{"compound": "antipolar o-Hf0.5Zr0.5O2 (011) film (Pbca, freestanding, 3 cation layers thick)", "system": "indices based on a 10.0 × 5.2 × 5.1 Å unit cell, layered Hf/Zr ordering, bare surfaces", "method": "r2SCAN+rVV10", "remark": "not checked against measurements; the film left that phase as it relaxed, and what it became depends on the search", "vertical distance from cation layer 1 to cation layer 2, counted from the surface and averaged over the upper and lower faces [Å]": 1.574}
{"compound": "free-standing HfO2 slab (parent phase: polar orthorhombic Pca21, orientation: (111), cation layers: 10)", "system": "polarization along c, 1 F⁻ adsorbed on the positive surface and 1 O replaced by F on the negative surface per 45 Å² cell", "method": "r2SCAN+rVV10", "remark": "not checked against measurements", "vertical distance from cation layer 1 to cation layer 2, counted from the surface with positive bound charge [Å]": 2.942, "vertical distance from cation layer 2 to cation layer 3, counted from the surface with positive bound charge [Å]": 2.937, "vertical distance from cation layer 3 to cation layer 4, counted from the surface with positive bound charge [Å]": 2.939, "vertical distance from cation layer 4 to cation layer 5, counted from the surface with positive bound charge [Å]": 2.939, "vertical distance from cation layer 5 to cation layer 6, counted from the surface with positive bound charge [Å]": 2.939, "vertical distance from cation layer 6 to cation layer 7, counted from the surface with positive bound charge [Å]": 2.939}
{"compound": "free-standing ZrO2 slab (parent phase: polar orthorhombic Pca21, orientation: (001), cation layers: 6)", "system": "clean slab at +1.5% equibiaxial strain, polar axis along [001], surfaces named for the initial (as-cut) polarization direction", "method": "r2SCAN+rVV10", "remark": "not checked against measurements; the film left that phase as it relaxed, and what it became depends on the search", "vertical distance from cation layer 1 to cation layer 2, counted from the surface with positive bound charge [Å]": 2.628, "vertical distance from cation layer 3 to cation layer 4, counted from the surface with positive bound charge [Å]": 2.605, "vertical distance from cation layer 5 to cation layer 6, counted from the surface with positive bound charge [Å]": 2.628}